crystal & symmetry & case & theory & remark & result \\
\hline
Al_Ga point defect close to the interface of amorphous Al$_2$O$_3$ on amorphous InGaZnO$_4$ & - & at a depth of 0.3 Å in amorphous InGaZnO$_4$ from interface 2, 5-fold coordinated by O & DFT-HSE06 & one site in one model; involves a charge at which the stack's own anions bond to each other; not converged with the cell's size; this method missed its lab check; includes rebonding & mass-weighted displacement ΔQ between the charge states (+2/0) 15.8 amu^½ Å \\
zinc-blende gallium monoarsenide & - & substitutional Bi impurity at the Ga site (BiGa), overall spin moment 1 μB when the defect charge is +1, 0 μB when it is 0 & HISS & - & mass-weighted displacement ΔQ between the charge states (+1/0) 1.40 amu^½ Å; largest displacement of an atom between the charge states (+1/0) 0.06 Å \\
diamond cubic elemental silicon & Fd-3m & C–Zn complex ($\mathrm{C_{i}}$–$\mathrm{Zn_{Si}}$), total magnetic moment 1 μB for q = -1 and 0 μB for q = -2, metastable configuration at q = -1 & DFT-HSE06 & the same atoms are lower as another defect & mass-weighted displacement ΔQ between the charge states (-1/-2) 0.93 amu^½ Å; largest displacement of an atom between the charge states (-1/-2) 0.10 Å \\
CuAu-I ordered GaInAs$_2$ & P-4m2 & substitutional Cr impurity at the Ga site (CrGa), overall spin moment 3 μB when the defect charge is 0, 4 μB when it is -1 & DD-r²SCAN & - & mass-weighted displacement ΔQ between the charge states (0/-1) 2.88 amu^½ Å; largest displacement of an atom between the charge states (0/-1) 0.13 Å \\